crystal & symmetry & system & theory & work function Φ [eV] \\
\hline
ordered W$_{0.5}$Mo$_{0.5}$N & Imm2, No. 44 & (100) surface plane, 5.7 Å film & r²SCAN & 4.54 \\
ordered Ti$_{0.5}$Zr$_{0.5}$ & Pmmn, No. 59 & (100) surface plane, 10.7 Å film & PBEsol & 3.24 \\
ScVGe$_{2}$ & Pmn2$_{1}$, No. 31 & (100) surface plane, 5.6 Å film & PBE & 3.76 \\
beta-MoB & Cmcm & (001) surface, 7.7 Å film & PBE & 4.31 \\
PtPdSi$_{2}$ & Pmn2$_{1}$, No. 31 & (100) surface plane, 3.5 Å film & PBEsol & 4.91 \\
ordered WGe$_{0.5}$Si$_{1.5}$ & P4mm, No. 99 & (110) surface plane, 9.2 Å film & r²SCAN & 4.39 \\
Co$_{2}$Al & P-3m1, No. 164 & (11-20) surface plane, 5.9 Å film & r²SCAN & 4.89 \\
PtCoO$_{2}$ delafossite & - & (11-20) surface plane, 5.7 Å film & WC & 4.88 \\